DFT results

We ran DFT (PBEsol) on a C_{N} center (next to 6 Nb) in Nb3MoN4 [P-6m2] (site fraction 1/16) and found that its density of states N(E) averaged over approximately E_F ± 0.4 eV is 0.337 states/eV per atom.
We ran HISS+SOC on the (1 0 0) surface plane of ScZrTaO6 [P4_2nm] (9.6 Å thick film) and found that its calculated energy band gap is 6.03 eV.
When a Cr_{Mo} center (next to 6 Se) in NbMo3Se4Te4 [P3m1] (site fraction 1/9) is calculated with MS0 (remark: doubtful: the cells may be in different spin or electronic states, so their differences needn't come from the stated change), the density of states N(E) averaged over approximately E_F ± 0.4 eV is 0.295 states/eV per atom, the electron spin polarization in an energy window around E_F is -4.59 % and the total magnetization of the cell is 2.456 Bohr magnetons.
When Ba8Sb5Te [I-4] is calculated with DFT (PBEsol), the density of states N(E) averaged over approximately E_F ± 0.4 eV is 0.721 states/eV per atom.
We ran r2SCAN meta-GGA on Y4Nb2Ir8GaSi5 [C2] (close dopant pair) and found that its d_min(Ga–Ga) is 3.996 Å.
When the (11-20) surface plane of W4C3 [R-3m] (4.5 Å thick film) is calculated with r2SCAN meta-GGA, the mean nearest-neighbour distance is 2.042 Å, the vertical distance between the film's topmost and bottommost nuclei is 3.257 Å and the minimum nearest-neighbour distance is 2.006 Å.
When SrPbGe [Pnma] is calculated with MACE-MPA-0 (machine-learned potential), the Debye temperature (elastic) is 133.0 K.
When Mn3Co [I4/mmm] is calculated with DFT (PBEsol) (remark: doubtful), the density of states N(E) averaged over approximately E_F ± 0.2 eV is 0.990 states/eV per atom, the electron spin polarization in an energy window around E_F is 17.24 %, the G_VRH is 152.8 GPa, the E_Hill is 374.5 GPa, the C11 is 343.6 GPa and the C12 is 176.7 GPa.
When a Vac_{Pt} (q = 0) center in Rh3Pt [Pm-3m] (32 atoms/cell) is calculated with r²SCAN+SOC, the density of states N(E) averaged over approximately E_F ± 0.4 eV is 1.420 states/eV per atom.
When the (1 1 0) surface plane of Y3Ni [Pnma] (8.3 Å thick film) is calculated with DFT (PBEsol), the surface formation energy is 1.25 J/m2.
We ran HSE06 hybrid DFT on a (10-10)-oriented film of Zr3RhCo2Ga3 (thickness: approx. 12 Å, indexing: ordered cell, substitution: Mn for outermost Co) (remark: doubtful: the result may owe much to the strain of another method's geometry) and found that its work function is 3.79 eV.
When an Au_{Al} center (next to 8 Al and 4 Ti) in TiAl2 [I4_1/amd] (site fraction 1/16) is calculated with DFT (PBEsol), the substitutional energy is -0.41 eV.
We ran TM on a H_{i} (q = 0) center in Nb10Ge7 [P-31m] (34 atoms/cell) and found that its density of states N(E) averaged over approximately E_F ± 0.4 eV is 0.507 states/eV per atom.
When Sc substituting for Sr (9-fold site) in Ruddlesden–Popper Sr3V2O7 [I4/mmm] (1 in 12) is calculated with DFT (PBEsol), the density of states N(E) averaged over approximately E_F ± 0.4 eV is 0.302 states/eV per atom, the total magnetization of the cell is 0.033 Bohr magnetons and the maximum local spin moment is 0.356 Bohr magnetons.
We ran r2SCAN meta-GGA on TiAl3Cu12 [Fmm2] and found that its ΔH_f is -0.17 eV per atom.
When a neutral O interstitial in NaAgF4 [I4/mcm] (24-atom cell, from the pure elements) is calculated with HSE06 hybrid DFT (remark: doubtful: it includes the strain energy of another functional's geometry), the formation energy is 2.50 eV.
We ran PET-OMat-S (machine-learned potential) on Ti2FeCoSb2 [I-42d] and found that its C44 is 43.32 GPa, its Poisson's ratio ν_H in the Hill approximation is 0.309, its polycrystalline longitudinal sound velocity is 5.210 km/s, its S-wave velocity of the polycrystalline material is 2.738 km/s and its Debye temperature (elastic) is 352.7 K.
We ran DFT (PBEsol) on an In_{Zn} center in HfCuZn [P31m] (site fraction 1/9) and found that its substitutional energy is 0.12 eV.
We ran r2SCAN meta-GGA on a Bi_{Te} center (4-fold site) in SnAsTe3 [P-1] (site fraction 1/18) (remark: doubtful: the cells may differ in a second way, such as a distortion that only some of them made, so their differences needn't come from the stated change) and found that its a-axis lattice constant is 4.003 Å, its length of lattice vector b is 7.541 Å, its unit-cell edge length c is 11.26 Å and its relative change in volume per atom is 3.142 %.
When a Ga_{Cr} (q = 0) center (site 1 of 2) in Cr4AuGaC2 [P-6m2] (32 atoms/cell) is calculated with DFT (PBEsol) (remark: doubtful), the density of states N(E) averaged over approximately E_F ± 0.4 eV is 0.874 states/eV per atom, the electron spin polarization in an energy window around E_F is 8.84 %, the total magnetization of the cell is 3.782 Bohr magnetons and the maximum local spin moment is 0.777 Bohr magnetons.
We ran TM on Hf2Ir2CoNiAlGa [I2_12_12_1] (remark: doubtful: it includes the strain energy of another functional's geometry) and found that its mixing enthalpy with respect to P-4m2 Hf2Ir2CoNiAl2 and P-4m2 Hf2Ir2CoNiGa2 is -2.068 meV per atom.
When a Hg_{Cu} center in LuFe4Cu3O12 [Im-3] (site fraction 1/6) is calculated with AM05 (remark: doubtful), the electron spin polarization in an energy window around E_F is -26.15 %.
We ran r2SCAN meta-GGA on a Cd_{In} center in a sheet of InSbGeTe4 (site fraction 1/4) (remark: doubtful) and found that its total magnetization of the cell is 0.318 Bohr magnetons and its maximum local spin moment is 0.019 Bohr magnetons.
When SnGe4Si9 [R3m] is calculated with r2SCAN meta-GGA, the density of states N(E) averaged over approximately E_F ± 0.4 eV is 0.066 states/eV per atom.
When a Vac_{C} (q = 0) center (next to 4 Mo and 2 W) in WMo3C4 [Pmn2_1] (32-site supercell, all Δμ = 0 relative to the elemental phases) is calculated with PET-OMat-S (machine-learned potential), the formation energy is 2.41 eV.
When the (0 1 0) surface plane of Sc6SiTe5 [C2/m] (18.3 Å thick film) is calculated with optPBE-vdW, the work function is 3.61 eV.
We ran r2SCAN meta-GGA on the (0 1 0) surface plane of SrMg5Pd2 [Immm] (8.2 Å thick film) and found that its surface formation energy is 0.78 J/m2.
When an O_{i} (q = 0) center in Zn2In3AlO8 [R-3m] (28 atoms/cell) is calculated with HSE06 hybrid DFT, the calculated widest gap in the density of states around E_F is 2.908 eV and the calculated HOMO-LUMO gap is 2.908 eV.
We ran SCAN+rVV10 on Li3AgLu4Te8 [P-3m1] and found that its harmonic mean of the directional hole effective masses is 0.268 m₀ and its mixing enthalpy with respect to P-3m1 LiLuTe2 and P-3m1 AgLuTe2 is 1.705 meV per atom.
We ran r2SCAN meta-GGA on a Ba_{Sr} center (14-fold site) in Sr3CuSn3 [P-1] (site fraction 1/12) and found that its density of states N(E) averaged over approximately E_F ± 0.4 eV is 0.326 states/eV per atom.
We ran DFT (PBEsol) on an Au_{Pt} center in Hf6PtSn [Pm-3] (site fraction 1/4) and found that its density of states N(E) averaged over approximately E_F ± 0.4 eV is 0.900 states/eV per atom.
We ran DFT (PBEsol) on Co6GaAl5 [Cmmm] and found that its lowest q = 0 optical phonon frequency ν_opt (minus sign if imaginary) is 148.2 cm^-1.